Calculated properties

compound	case	functional	remark	surface reaction barrier from the adsorbed reactant, E_act [eV]	transition-state energy relative to the separated reactants [eV]	reverse activation energy from the adsorbed products [eV]	energetic span of the reaction path, desorption included (largest rise from any state to a later one) [eV]
H-passivated Si(100)-(2×1), each dimer atom bonded to one H	reaction Si-H* + AlMe2(OiPr) → Si-AlMe(OiPr)* + CH4 (ligand exchange on a hydrogen-ended surface), 1.18 nm² cell	ωB97M-V//r2SCAN+rVV10	not checked against measurements	1.48	0.84	1.85	1.48